At the PBE0-D3(BJ) level, gaseous BF3(NCMe) (NCMe: acetonitrile) shows an electric dipole moment of 8.72 D, an E(HOMO) of -10.16 eV, a calculated HOMO-LUMO energy gap of 9.30 eV, a ZPVE of 156.1 kJ/mol, a standard molar entropy S°_m(298 K) of 361 J/(mol K) and a harmonic wavenumber of the strongest infrared band of 1292 cm^-1.

According to PBE0-D3(BJ), gaseous LiEt has an electric dipole moment of 5.74 D, an E(HOMO) of -4.60 eV, a calculated HOMO-LUMO energy gap of 3.46 eV, a ZPVE of 164.1 kJ/mol, a standard molar entropy S°_m(298 K) of 273 J/(mol K) and a harmonic wavenumber of the strongest infrared band of 441 cm^-1.

At the ωB97M-V without VV10//ωB97X-D3(BJ) level, gaseous Ru(C2H4)(CO)3 (name: tricarbonyl(ethylene)ruthenium) shows a μ of 2.57 D.

At the ωB97M-V without VV10//ωB97X-D3(BJ) level, gaseous W(CO)2 (name: dicarbonyltungsten) shows a μ of 5.71 D.

According to ωB97X-D3(BJ), gaseous Cu(CH3) has a dipole moment μ of 2.47 D.

According to ωB97X-D3(BJ), gaseous Si(CH3)(OSiH3)3 has a dipole moment μ of 0.15 D.

According to scalar-relativistic r2SCAN, an isolated Ta⁰–Ir⁰ atom pair (lowest electronic state found, positive when Ir carries the partial positive charge) has a dipole moment with the atoms 1.6 Å apart of -0.99 D, a dipole moment with the atoms 1.8 Å apart of -1.66 D and a dipole moment with the atoms 2 Å apart of -2.27 D.

At the scalar-relativistic r2SCAN level, an isolated P⁰–Sb⁰ atom pair (lowest electronic state found, positive when Sb carries the partial positive charge) shows a dipole moment with the atoms 0.25 Å apart of 0.29 D, a dipole moment with the atoms 0.3 Å apart of -1.65 D, a dipole moment with the atoms 0.35 Å apart of -2.12 D, a dipole moment with the atoms 0.45 Å apart of -2.45 D, a dipole moment with the atoms 0.5 Å apart of -1.67 D and a dipole moment with the atoms 0.6 Å apart of 0.00 D.

At the PBE0-D3(BJ) level, gaseous BiCl2(OH) shows an electric dipole moment of 2.70 D, an E(HOMO) of -8.78 eV, a calculated HOMO-LUMO energy gap of 6.84 eV, a ZPVE of 39.2 kJ/mol, a standard molar entropy S°_m(298 K) of 357 J/(mol K) and a harmonic wavenumber of the strongest infrared band of 216 cm^-1.

At the PBE0-D3(BJ) level, gaseous CH3 shows a dipole moment μ of 0.00 D, a HOMO energy (E$_{HOMO}$) of -6.82 eV, a calculated HOMO–LUMO energy gap of 5.20 eV, a zero-point vibrational energy of 78.2 kJ/mol and a S° at 298 K of 195 J/(mol K).

At the ωB97M-V without VV10//ωB97X-D3(BJ) level, gaseous MoF2(NH2) (name: amidodifluoromolybdenum) shows a μ of 2.95 D.

At the ωB97M-V without VV10//ωB97X-D3(BJ) level, gaseous [GaI3]2 (name: gallium triiodide dimer) shows a μ of 0.75 D.

At the ωB97M-V without VV10//ωB97X-D3(BJ) level, gaseous MgH(NEtMe) (name: (ethylmethylamido)hydridomagnesium) shows a μ of 0.99 D.

According to PBE0-D3(BJ), gaseous Cu(OH) has an electric dipole moment of 3.79 D, an E(HOMO) of -6.85 eV, a calculated HOMO-LUMO energy gap of 4.24 eV, a ZPVE of 31.8 kJ/mol, a standard molar entropy S°_m(298 K) of 245 J/(mol K) and a harmonic wavenumber of the strongest infrared band of 802 cm^-1.

According to ωB97M-V without VV10//ωB97X-D3(BJ), gaseous GeMe3Et (name: ethyltrimethylgermane) has a μ of 0.10 D.

According to PBE0-D3(BJ), gaseous Cu(acac)(CO) (acac: acetylacetonato) has an electric dipole moment of 1.20 D, an E(HOMO) of -6.63 eV, a calculated HOMO-LUMO energy gap of 5.05 eV, a ZPVE of 317.0 kJ/mol, a standard molar entropy S°_m(298 K) of 439 J/(mol K) and a harmonic wavenumber of the strongest infrared band of 2195 cm^-1.